Computed values

DFT-r2SCAN predicts that two H at a single O vacancy site in amorphous In Zn oxide with In and Zn in the atomic ratio 1:5 (remark: a learned potential made the glass; not checked against measurements) has a standard deviation over sites of the reaction energy per H of filling the vacancy from H2 gas (charge 0 when empty and 0 when filled, Fermi level at the conduction band minimum) of 0.11 eV and a standard deviation over sites of the reaction energy per H of filling the vacancy from H2 gas (charge +2 when empty and 0 when filled, Fermi level at the conduction band minimum) of 0.17 eV.
HISS predicts that an O vacancy holding two H in amorphous InGaZnO4 of low density (5.53 g/cm³) (remark: a learned potential made the glass; not checked against measurements) has a standard deviation over sites of the reaction energy per H of filling the vacancy from H2 gas (charge 0 when empty and 0 when filled, Fermi level at the conduction band minimum) of 0.36 eV and a standard deviation over sites of the reaction energy per H of filling the vacancy from H2 gas (charge +2 when empty and 0 when filled, Fermi level at the conduction band minimum) of 0.42 eV.
HISS predicts that an H at an O vacancy site in amorphous Ga Zn oxide with Ga and Zn in the atomic ratio 1:2 (remark: a learned potential made the glass; not checked against measurements) has a standard deviation over sites of the reaction energy per H of filling the vacancy from H2 gas (charge 0 when empty and +1 when filled, Fermi level at the conduction band minimum) of 0.29 eV and a standard deviation over sites of the reaction energy per H of filling the vacancy from H2 gas (charge +2 when empty and +1 when filled, Fermi level at the conduction band minimum) of 0.43 eV.
DD-PBE0 gives an O vacancy binding two H atoms in amorphous In-Ga-Zn-O (In:Ga:Zn = 1:1:4) (remark: a learned potential made the glass; not checked against measurements) a standard deviation over sites of the reaction energy per H of filling the vacancy from H2 gas (charge 0 when empty and 0 when filled, Fermi level at the conduction band minimum) of 0.22 eV and a standard deviation over sites of the reaction energy per H of filling the vacancy from H2 gas (charge +2 when empty and 0 when filled, Fermi level at the conduction band minimum) of 0.19 eV.